At the r2SCAN level, Y2NiIn8 [P4/mmm] shows a plasma energy of 4.9 eV, a root mean square Fermi speed of 0.73 ×10⁶ m/s, a states of both spins at Fermi level of 0.40 per eV per atom, an electron phonon coupling lambda of 0.37, a transport electron phonon coupling of 0.38 and a phonon energy below which half of the transport coupling lies of 12 meV.
According to PBEsol with spin–orbit coupling, ZrI3 [P6_3/mcm] has a plasma energy of 2.2 eV, a root mean square Fermi speed of 0.37 ×10⁶ m/s, a states of both spins at Fermi level of 0.51 per eV per atom, an electron phonon coupling lambda of 0.45, a transport electron phonon coupling of 0.86 and a phonon energy below which half of the transport coupling lies of 7.9 meV.
At the r2SCAN level, ZnAl3 [R-3m] shows a plasma energy of 10.7 eV, a root mean square Fermi speed of 1.43 ×10⁶ m/s, a states of both spins at Fermi level of 0.34 per eV per atom, an electron phonon coupling lambda of 0.44, a transport electron phonon coupling of 0.39 and a phonon energy below which half of the transport coupling lies of 24 meV.
According to PBEsol with spin–orbit coupling, Mg2AgAu4Zn [P4/mmm] has a plasma energy of 7.8 eV, a root mean square Fermi speed of 1.16 ×10⁶ m/s, a states of both spins at Fermi level of 0.28 per eV per atom, an electron phonon coupling lambda of 0.36, a transport electron phonon coupling of 0.38 and a phonon energy below which half of the transport coupling lies of 7.5 meV.
According to r2SCAN, Hf3N [P6322] has a plasma energy of 2.1 eV, a root mean square Fermi speed of 0.36 ×10⁶ m/s, a coupling weighted logarithmic mean phonon energy of 14 meV, a coupling weighted root mean square phonon energy of 23 meV, a lambda times mean square phonon energy of 120 meV² and a phonon energy below which half of lambda lies of 12 meV.
According to PBEsol with spin–orbit coupling, Pt2Ge [I4/mmm] has a plasma energy (a) of 5.6 eV and a plasma energy (c) of 8.2 eV.
According to PBEsol with spin–orbit coupling, MgPt5P [P4/mmm] has a plasma energy of 3.8 eV, a root mean square Fermi speed of 0.44 ×10⁶ m/s, a coupling weighted logarithmic mean phonon energy of 13 meV, a coupling weighted root mean square phonon energy of 18 meV, a lambda times mean square phonon energy of 78 meV² and a phonon energy below which half of lambda lies of 12 meV.
At the r2SCAN level, KCu2Se2 [I4/mmm] shows a plasma energy (a) of 3.1 eV and a plasma energy (c) of 1.2 eV.